Simulation summary

compound; symmetry; case; functional; remark; result
NbPd2Al; P4/mmm; at 4 GPa; PBEsol; -; lowest optical phonon frequency at Γ (imaginary shown as negative) 121.5 cm⁻¹
Ga3AlN3As; P3m1; -; PBEsol; -; lowest optical phonon frequency at Γ (imaginary shown as negative) 59.72 cm⁻¹
ZrTi2SSe5; P3m1; -; rVV10; -; lowest optical phonon frequency at Γ (imaginary shown as negative) 23.91 cm⁻¹
SrHg2Mg2; I4/mmm; -; HSE06; -; lowest optical phonon frequency at Γ (imaginary shown as negative) 48.86 cm⁻¹
Nb3IrPt2; P4/mmm; -; PBEsol; -; "lowest optical phonon frequency at Γ (imaginary shown as negative) 76.28 cm⁻¹; basal-plane ρ_e-ph at room temperature 12.21 μΩ·cm; ρ_ph(300 K) along c 19.51 μΩ·cm; electron-phonon coupling strength λ 0.492; electron mean free path at room temperature 7.409 nm"
PtSe; R3m; -; optB88-vdW; -; lowest optical phonon frequency at Γ (imaginary shown as negative) 76.90 cm⁻¹
K4SeS5; Cm; -; r²SCAN; -; "lowest optical phonon frequency at Γ (imaginary shown as negative) 64.24 cm⁻¹; average high-frequency dielectric constant 4.003; mean long-wavelength refractive index 2.001"
In2SnCl2Br2; C2/m; -; r2SCAN+rVV10; -; lowest optical phonon frequency at Γ (imaginary shown as negative) -45.89 cm⁻¹
Ag2Ga2S3Te; C2; -; r²SCAN; -; lowest optical phonon frequency at Γ (imaginary shown as negative) 24.28 cm⁻¹
C54 RuAl2; -; -0.5% biaxial strain in the (100) plane; PBEsol; -; lowest optical phonon frequency at Γ (imaginary shown as negative) 131.9 cm⁻¹
CuIn2; Fm-3m; -; HSE06; -; lowest optical phonon frequency at Γ (imaginary shown as negative) 116.2 cm⁻¹
W3Nb; Ama2; -; SevenNet-l3i5 (machine-learned potential); -; lowest optical phonon frequency at Γ (imaginary shown as negative) 87.24 cm⁻¹
Rh5Cd; P4/mmm; +2.4% uniaxial strain along [110]; PET-OMAD-S (machine-learned potential); -; lowest optical phonon frequency at Γ (imaginary shown as negative) 77.45 cm⁻¹
ZnNi2AuN; P4/mmm; -; r²SCAN; -; lowest optical phonon frequency at Γ (imaginary shown as negative) 80.30 cm⁻¹
Cd4HgSSe4; R3m; +1.6% biaxial strain in the (0001) plane; PBEsol; -; lowest optical phonon frequency at Γ (imaginary shown as negative) 20.62 cm⁻¹
MgHgZnSe3; P3m1; -1% biaxial strain in the (11-20) plane; Hartree-Fock; -; lowest optical phonon frequency at Γ (imaginary shown as negative) 37.01 cm⁻¹
Pd3Au; I4/mmm; -2.25% biaxial strain in the (100) plane, other dimensions held; PET-OMat-S (machine-learned potential); -; lowest optical phonon frequency at Γ (imaginary shown as negative) 128.7 cm⁻¹
KLuO2; P63/mmc; on the lattice of KYO2; r²SCAN; -; "lowest optical phonon frequency at Γ (imaginary shown as negative) 38.01 cm⁻¹; average high-frequency dielectric constant 3.404; mean long-wavelength refractive index 1.845; n_e − n_o -0.151"
In4Bi; P-3m1; -; PBEsol; -; lowest optical phonon frequency at Γ (imaginary shown as negative) 19.62 cm⁻¹
K2TlVSe4; I-42m; -2% uniaxial strain along [001]; PBEsol; -; lowest optical phonon frequency at Γ (imaginary shown as negative) 40.55 cm⁻¹
TaNbAs4; Cm; +3% uniaxial strain along [001]; MACE-MPA-0 (machine-learned potential); -; lowest optical phonon frequency at Γ (imaginary shown as negative) 113.7 cm⁻¹
B5P3AsSb; R3m; -; PBEsol; -; lowest optical phonon frequency at Γ (imaginary shown as negative) 89.81 cm⁻¹
Ti5Ga; Cmmm; +2% uniaxial strain along [001]; r²SCAN; -; lowest optical phonon frequency at Γ (imaginary shown as negative) 165.3 cm⁻¹
Ta2V3Nb; R-3m; -; PBEsol; -; "lowest optical phonon frequency at Γ (imaginary shown as negative) 142.2 cm⁻¹; basal-plane ρ_e-ph at room temperature 62.90 μΩ·cm; ρ_ph(300 K) along c 45.63 μΩ·cm; electron-phonon coupling strength λ 0.590; electron mean free path at room temperature 2.251 nm"
ZnLu2O4; Fd-3m; -; r²SCAN; -; lowest optical phonon frequency at Γ (imaginary shown as negative) 43.17 cm⁻¹
SrPbHgO2ICl; Cm; -; PBEsol; -; "lowest optical phonon frequency at Γ (imaginary shown as negative) 55.42 cm⁻¹; average high-frequency dielectric constant 5.079; mean long-wavelength refractive index 2.254"
LaYTa2O8; P2; -; r²SCAN; -; "lowest optical phonon frequency at Γ (imaginary shown as negative) 106.7 cm⁻¹; average high-frequency dielectric constant 4.327; mean long-wavelength refractive index 2.080"
CsMgZn3As3; Pmm2; on the lattice of CsCdZn3As3; PET-OMAD-S (machine-learned potential); -; lowest optical phonon frequency at Γ (imaginary shown as negative) 44.42 cm⁻¹
Cd2Si2PSbAs2; C2; +2% uniaxial strain along [010], other dimensions held; r²SCAN; -; lowest optical phonon frequency at Γ (imaginary shown as negative) 51.24 cm⁻¹
CaMgAu2; P4/mmm; +1.2% shear strain between [100] and [001]; PET-MAD-S 1.6 (machine-learned potential); -; lowest optical phonon frequency at Γ (imaginary shown as negative) 56.00 cm⁻¹
tau-MnAl; P4/mmm; +1% uniaxial strain along [100]; HISS; doubtful; lowest optical phonon frequency at Γ (imaginary shown as negative) 219.2 cm⁻¹
Rb2PtSe2; Immm; +3.6% biaxial strain in the (100) plane; SOGGA; -; lowest optical phonon frequency at Γ (imaginary shown as negative) 45.57 cm⁻¹